DFT results

Ti2CN (I4_1/amd, no. 141), vacancy-mediated yttrium diffusion, ordered alloy, substitutional on the Ti site, paired with a Ti vacancy / optB86b-vdW on r²SCAN geometries (remark: not checked against measurements) / binding energy of the solute–vacancy pair (positive values mean binding): 0.09 eV
Ti2AlN (P6_3/mmc, no. 194), vacancy-mediated osmium diffusion, occupying the Al lattice site, associated with a missing Al atom / optB86b-vdW on r²SCAN geometries (remark: not checked against measurements) / binding energy of the solute–vacancy pair (positive values mean binding): 0.05 eV
ditantalum nitride (P-31m, no. 162), vacancy-mediated gallium diffusion, occupying the Ta lattice site, associated with a missing Ta atom / RPBE on r²SCAN geometries (remark: not checked against measurements) / binding energy of the solute–vacancy pair (positive values mean binding): 0.63 eV
ScAl (Pm-3m, no. 221), vacancy-mediated cobalt diffusion, occupying the Al lattice site, associated with a missing Al atom / optB86b-vdW on r²SCAN geometries (remark: not checked against measurements) / binding energy of the solute–vacancy pair (positive values mean binding): 0.12 eV
platinum dialuminide (Fm-3m, no. 225), vacancy-mediated zinc diffusion, occupying the Al lattice site, associated with a missing Al atom / r2SCAN meta-GGA (remark: not checked against measurements) / binding energy of the solute–vacancy pair (positive values mean binding): 0.02 eV
niobium diboride (P6/mmm, no. 191), vacancy-mediated silicon diffusion, occupying the Nb lattice site, associated with a missing Nb atom / optB86b-vdW on r²SCAN geometries (remark: not checked against measurements; a structure wasn't relaxed in its final electronic state) / binding energy of the solute–vacancy pair (positive values mean binding): 0.40 eV
molybdenum disilicide (I4/mmm, no. 139), vacancy-mediated antimony diffusion, occupying the Si lattice site, associated with a missing Si atom / RPBE on r²SCAN geometries (remark: not checked against measurements; may not be converged with the cell's size) / binding energy of the solute–vacancy pair (positive values mean binding): 0.90 eV